{"formula": "Pt2AgS4", "sg": "I4_1/amd, #141", "xc": "DFT-r2SCAN", "DOS within ~0.4 eV of EF [states/eV per atom]": 0.532}
{"formula": "Co5NiAgCu", "sg": "P2", "case": "neutral Ni vacancy, 32-atom cell", "xc": "DFT-r2SCAN", "DOS within ~0.4 eV of EF [states/eV per atom]": 0.810, "spin polarisation of the electronic states near the Fermi level [%]": -67.25, "M_tot per cell [μ_B]": 40.47, "largest atomic spin magnetic moment [μ_B]": 2.070}
{"formula": "MoIrO6", "sg": "P4/mnc, #128", "case": "Pt replacing Ir, 1 in 4", "xc": "DFT-PBEsol", "DOS within ~0.4 eV of EF [states/eV per atom]": 0.415}
{"formula": "V3Cr4", "sg": "R3m, #160", "xc": "r²SCAN+rVV10", "DOS within ~0.4 eV of EF [states/eV per atom]": 0.809}
{"formula": "Sr2Ni3", "sg": "Cmce", "case": "(110) surface, 4.5 Å film", "xc": "HSE12", "DOS within ~0.4 eV of EF [states/eV per atom]": 0.525}
{"formula": "NaCl-type InTe", "case": "Na replacing In, 1 in 16", "xc": "v2-sregTM", "DOS within ~0.4 eV of EF [states/eV per atom]": 0.427}
{"formula": "Sc6CoAg2", "sg": "Amm2, #38", "xc": "TASK", "DOS within ~0.4 eV of EF [states/eV per atom]": 1.120}
{"formula": "Hf4Ti2SiGe3", "sg": "Cm, #8", "xc": "DFT-r2SCAN", "DOS within ~0.4 eV of EF [states/eV per atom]": 0.587, "E_mix (ref. Hf2TiSi2 and Hf2TiGe2, both C2/m) [meV per atom]": -12.82}